First-principles data

With AMSET (on r2SCAN's bands), we obtain for MgInAlGeAs4 in I-4, tetragonal (wavelength: 630, thickness: 500, diameter: 5, bias: 0, gap: HSE06, bands: semilocal) a μn (photodiode) of 2235.3 cm²/Vs and a μp in the photodiode of 149.3 cm²/Vs.
Calculations on CdGaAsS in Pca21, orthorhombic with AMSET (on r2SCAN's bands) yield a μn (photodiode) of 992.3 cm²/Vs and a μp in the photodiode of 81.7 cm²/Vs.
Calculations on HgZnSe2 in Pna21, orthorhombic (wavelength: 670, thickness: 2500, diameter: 30, bias: 5, gap: HSE06, bands: semilocal) with AMSET (on r2SCAN's bands) yield a μn (photodiode) of 978.2 cm²/Vs and a μp in the photodiode of 16.8 cm²/Vs.
With AMSET (on r2SCAN's bands), we obtain for K2Sn2O3 in Pmmn a μn (photodiode) of 59.2 cm²/Vs and a μp in the photodiode of 138.8 cm²/Vs.